| formula | symmetry | system | functional | remark | result |
|---|---|---|---|---|---|
| isolated neutral Ti–As diatomic system | - | lowest electronic state found, spin-unrestricted | scalar-relativistic CCSD(T) | less sure, as one determinant describes the pair poorly; unlike r2SCAN's | number of unpaired electrons (n_α − n_β) at r = 1.6 Å 1 |
| gaseous VO(OMe)3 | - | name: trimethoxooxovanadium | binary-encounter-Bethe (BEB) theory on Hartree-Fock orbitals with an ωB97M-V threshold | not checked against measurements; Hartree-Fock's electronic state may differ from DFT's | total electron-impact ionization cross section at 12 eV 0.185 Å²; total electron-impact ionization cross section at 15 eV 1.09 Å²; total electron-impact ionization cross section at 20 eV 3.95 Å²; total electron-impact ionization cross section at 30 eV 9.26 Å²; total electron-impact ionization cross section at 50 eV 14.4 Å²; total electron-impact ionization cross section at 70 eV 16.1 Å² |
| W_Ga+F near the a-SiO2/a-InGaZnO4 interface (model 2) | - | 6.8 Å into the amorphous InGaZnO4 from interface 1 | DFT-r2SCAN | one site in one model; shallow levels aren't counted; includes a wider rearrangement of the stack | stable defect charge from VBM to CBM of amorphous InGaZnO4 2 e |
| monoclinic HfO2 | P21/c | complex formed by an O vacancy and substitutional Sn on the Hf site (VO–SnHf), on the O site with 3 Hf neighbours at a mean 2.08 Å, net spin 0 μB at charge 0 and 1 μB at charge -1 | HISS | - | ΔQ (0/-1) 3.62 amu^½ Å; maximum atomic displacement between charge states 0 and -1 0.38 angstrom |
| gas-phase dissociative ionization e⁻ + LaMe3 → LaMe2⁺ + CH3 + 2 e⁻ | - | - | CCSD(T)//ωB97X-D3(BJ) | not checked against measurements | thermochemical threshold at 0 K 7.91 eV |
| bare Mo(110) | - | C atom (bonded to 3 H and C) of intact adsorbed SiMe3(OEt), coverage 0.89 per nm² | PBEsol ΔSCF on r2SCAN+rVV10 geometries | not checked against measurements | core-level C 1s binding-energy shift (relative to C bonded to 3 H and C in gaseous SiMe3(OEt), after adding the adsorbate-free surface's work function) -0.70 eV |
| reaction Ti(NH2)CpCl* → TiCpCl* + NH2* on N/Ti-terminated TiN(100) | - | - | rev-vdW-DF2 | this method missed its lab check | activation energy from the adsorbed reactant 1.27 eV |
| bare Ru(0001) | - | Cl atom (bonded to Ti, and to Ru of the surface; one of 2 alike) of intact adsorbed TiCl4, coverage 0.99 per nm² | r2SCAN ΔSCF on r2SCAN+rVV10 geometries | its lab check passed, but had no case like this | binding energy of the Cl 2p3/2 photoemission line (zero at the Fermi level, calibrated using one measured line) 198.49 eV |